[HSE06-D3//r²SCAN+rVV10] SiCl4 adsorbed on α-cristobalite SiO2(101) with 4.9 OCH3 per nm², coverage 0.61 per nm², reacted: split into SiCl3 (on O) and CH3Cl (with CH3 from the surface, unbound), 1 Si-Cl bond opened (remark: not checked against measurements; other products may be lower): reactive adsorption energy from the gas (negative if exothermic) = -1.26 eV
[r²SCAN+rVV10] MoO2Cl2 on the bare p(2×2)-reconstructed Si(100) surface with buckled dimers, coverage 0.85 per nm², reacted: split into MoO2Cl (on Si) and Cl (on Si), 1 Mo-Cl bond opened (remark: this method missed its lab check; other products may be lower): reactive adsorption energy from the gas (negative if exothermic) = -4.19 eV
[r²SCAN+rVV10] AlMe3 adsorbed on amorphous Al2O3 with 7.2 F per nm², coverage 0.90 per nm², reacted: split into AlC2H6 (on F) and CH3 (on Al), 1 Al-C bond opened (remark: not checked against measurements; one small patch, and a learned potential made the glass; counts from the monomer, though the vapour can be largely dimers; the surface is metastable, as it has a lower form; other products may be lower): reactive adsorption energy from the gas (negative if exothermic) = -2.04 eV
[HSE06-D3//r²SCAN+rVV10] adsorption system of WCl5 on hydroxylated HfO2(-111) (monoclinic phase), 2.3 terminal and 2.3 bridging OH nm^-2, coverage 0.76 per nm², reacted: split into WCl4 (on Hf and O) and Cl (on Hf), 1 W-Cl bond opened (remark: not checked against measurements; other products may be lower): reactive adsorption energy from the gas (negative if exothermic) = -3.95 eV